Simulation summary

## layered hexagonal AlN (P63/mmc), (0001) surface, 18.8 Å film
DFT (LDA) results
remark: doubtful: it includes the strain energy of another functional's geometry
surface energy: 1.15 J/m²

## InAlP2 (P3m1), (11-20) surface, 6.0 Å film
PET-OMat-S (machine-learned potential) results
surface energy: 0.65 J/m²

## HfMoN2(100) surface (Pnnm, orthorhombic), 5.0 Å film
DFT-PBEsol results
surface energy: 2.29 J/m²

## ordered Ga0.25Al0.75(010) surface (C2/m, monoclinic), 8.8 Å film
DFT-PBE results
surface energy: 0.84 J/m²